hydroxylated monoclinic ZrO2(-111), with 4.5 bridging OH per nm², surface Zr atom (bonded to 6 O, and to S of the adsorbate; 1.6 Å below the adsorbate-free surface's top heavy atom) beside intact adsorbed EtSH, coverage 0.75 per nm²
functional: r²SCAN+rVV10
remark: at best metastable, as a reacted form is lower
smallest bonded Zr–O distance: 2.03 Å
d_max(Zr–O): 2.33 Å
d(Zr–S_ads): 2.90 Å